With r²SCAN + T-matrix and Boltzmann transport, we obtain for a chlorine interstitial defect in 3C-SiC (charge +1, defect conc. 1E20 cm-3, w/o free-carrier scattering) (remark: this method missed its lab check on dopants that give free carriers; the defect's scattering is probably a little low) a mean phonon-defect scattering rate from the force-constant change alone (2 THz) of 0.085 ns⁻¹, a mean phonon-defect scattering rate from the force-constant change alone (3 THz) of 0.50 ns⁻¹, a mean phonon-defect scattering rate from the force-constant change alone (4 THz) of 2.0 ns⁻¹, a mean phonon-defect scattering rate from the force-constant change alone (6 THz) of 19 ns⁻¹, a mean phonon-defect scattering rate from the force-constant change alone (8 THz) of 110 ns⁻¹ and a mean phonon-defect scattering rate from the force-constant change alone (12 THz) of 83 ns⁻¹.